Calculated properties

AlB4N5 [I-4] by GFN1-xTB (tight binding) (remark: without LO-TO splitting) => highest zone-center phonon 936 cm⁻¹